Simulation summary

Q: What does DFT (r2SCAN) give for InZn2Ba5 in No. 140?
A: The magnetic moment is 0.0 μB per atom.

Q: What does DFT (r2SCAN) give for FeVZr in No. 38?
A: The magnetic moment is 0.0 μB per atom.

Task: estimate the r2SCAN+U result for CrBaNa2O4 in No. 121.
Answer: magnetic moment 0.0 μB per atom

Q: What does DFT (r2SCAN) give for ZnPdCoTi in No. 99?
A: The magnetic moment is 0.2 μB per atom.

Task: estimate the DFT (r2SCAN) result for EuPd3B in Pm-3m.
Answer: magnetic moment 0.0 μB per atom

Task: estimate the r2SCAN+U result for V3Fr3O8 in No. 164.
Answer: magnetic moment 0.0 μB per atom

Task: estimate the DFT (r2SCAN) result for AgFeCaP in No. 129.
Answer: magnetic moment 0.0 μB per atom

Task: estimate the r2SCAN+rVV10 result for Ca2PuI6 in C2/m.
Answer: magnetic moment 0.7 μB per atom